Simulation summary

orthorhombic Co1 Fe10 V1 Y1 (Imm2, no. 44); DFT (r2SCAN); bare plasma frequency ωpl 3.21 eV; root-mean-square Fermi velocity 3.23 ×10⁵ m/s; bulk resistivity × electron mean free path 19.1 ×10⁻¹⁶ Ω m²; lowest Drude plasma frequency 2.98 eV; maximum plasma frequency 3.50 eV; ρ0λ along the best axis 17.2 ×10⁻¹⁶ Ω m²
Hf4AlGe (I422); DFT (r2SCAN); bare plasma frequency ωpl 3.12 eV; root-mean-square Fermi velocity 3.49 ×10⁵ m/s; bulk resistivity × electron mean free path 18.8 ×10⁻¹⁶ Ω m²; lowest Drude plasma frequency 2.78 eV; maximum plasma frequency 3.70 eV; ρ0λ along the best axis 12.9 ×10⁻¹⁶ Ω m²
YRu2Ge2 (I4/mmm); DFT (r2SCAN); bare plasma frequency ωpl 4.35 eV; root-mean-square Fermi velocity 5.58 ×10⁵ m/s; bulk resistivity × electron mean free path 15.2 ×10⁻¹⁶ Ω m²; lowest Drude plasma frequency 3.78 eV; maximum plasma frequency 5.29 eV; ρ0λ along the best axis 10.7 ×10⁻¹⁶ Ω m²
Ba3PaZr2O9 (P-3m1); DFT (r2SCAN); bare plasma frequency ωpl 0.56 eV; root-mean-square Fermi velocity 1.13 ×10⁵ m/s; bulk resistivity × electron mean free path 258 ×10⁻¹⁶ Ω m²; current spin polarization 60 %
monoclinic Ir2 N1 Ti6 (C2/m, no. 12); DFT (r2SCAN); bare plasma frequency ωpl 3.15 eV; root-mean-square Fermi velocity 2.59 ×10⁵ m/s; bulk resistivity × electron mean free path 13.8 ×10⁻¹⁶ Ω m²; lowest Drude plasma frequency 2.96 eV; maximum plasma frequency 3.48 eV; ρ0λ along the best axis 11.9 ×10⁻¹⁶ Ω m²
CaZn2Al (Cmcm); DFT (r2SCAN); bare plasma frequency ωpl 4.88 eV; root-mean-square Fermi velocity 7.12 ×10⁵ m/s; bulk resistivity × electron mean free path 15.9 ×10⁻¹⁶ Ω m²; lowest Drude plasma frequency 3.81 eV; maximum plasma frequency 5.39 eV; ρ0λ along the best axis 13.2 ×10⁻¹⁶ Ω m²
hexagonal Ga3 Ir1 La8 (P6₃mc, no. 186); DFT (r2SCAN); bare plasma frequency ωpl 1.22 eV; root-mean-square Fermi velocity 1.94 ×10⁵ m/s; bulk resistivity × electron mean free path 69.6 ×10⁻¹⁶ Ω m²; lowest Drude plasma frequency 1.21 eV; maximum plasma frequency 1.23 eV; ρ0λ along the best axis 64.5 ×10⁻¹⁶ Ω m²
tetragonal Cr5 Mn4 (I4/mmm, no. 139); DFT (r2SCAN); bare plasma frequency ωpl 3.80 eV; root-mean-square Fermi velocity 3.49 ×10⁵ m/s; bulk resistivity × electron mean free path 12.2 ×10⁻¹⁶ Ω m²; lowest Drude plasma frequency 2.94 eV; maximum plasma frequency 4.17 eV; ρ0λ along the best axis 10.2 ×10⁻¹⁶ Ω m²
orthorhombic Ru1 Y1 Zn1 (Pnma, no. 62); DFT (r2SCAN); bare plasma frequency ωpl 3.06 eV; root-mean-square Fermi velocity 3.46 ×10⁵ m/s; bulk resistivity × electron mean free path 19.8 ×10⁻¹⁶ Ω m²; lowest Drude plasma frequency 2.17 eV; maximum plasma frequency 3.53 eV; ρ0λ along the best axis 15.1 ×10⁻¹⁶ Ω m²
Sc2Mg2Pd (I4/mmm); DFT (r2SCAN); bare plasma frequency ωpl 4.30 eV; root-mean-square Fermi velocity 5.70 ×10⁵ m/s; bulk resistivity × electron mean free path 15.9 ×10⁻¹⁶ Ω m²; lowest Drude plasma frequency 3.01 eV; maximum plasma frequency 4.81 eV; ρ0λ along the best axis 13.3 ×10⁻¹⁶ Ω m²
cubic Ba2 Ca1 O6 Pd1 (Fm3̄m, no. 225); DFT (r2SCAN); bare plasma frequency ωpl 1.34 eV; root-mean-square Fermi velocity 1.15 ×10⁵ m/s; bulk resistivity × electron mean free path 33.7 ×10⁻¹⁶ Ω m²; current spin polarization -100 %
orthorhombic Ir2 Nb3 Rh3 (Pmmm, no. 47); DFT (r2SCAN); bare plasma frequency ωpl 4.89 eV; root-mean-square Fermi velocity 4.22 ×10⁵ m/s; bulk resistivity × electron mean free path 10.3 ×10⁻¹⁶ Ω m²; lowest Drude plasma frequency 3.95 eV; maximum plasma frequency 5.42 eV; ρ0λ along the best axis 8.21 ×10⁻¹⁶ Ω m²